{"formula": "PdPtSi", "sg": "Pnma", "xc": "r²SCAN+SOC", "density of states N(E) averaged over approximately E_F ± 0.4 eV [states/eV per atom]": 0.183}
{"formula": "Mo3S7SeTa", "sg": "P3m1", "xc": "r²SCAN+D3(BJ)+SOC", "density of states N(E) averaged over approximately E_F ± 0.4 eV [states/eV per atom]": 0.180}